First-principles data

crystal; symmetry; system; theory; remark; binding energy of interstitial I to the vacancy (positive if they attract, without zero-point energy) [eV]; binding energy of interstitial I to the vacancy (positive if they attract, with zero-point energy from r2SCAN) [eV]
AlNi; Pm3̄m, #221; one I atom captured by the Ni monovacancy, I with 8 Al and 6 Ni neighbors; r2SCAN+rVV10 on rescaled r2SCAN geometries; "not checked against measurements; the lowest interstitial has a host atom off its site, which may take a high barrier to reach; the small cell strains the interstitial, raising its energy"; 4.34; 4.34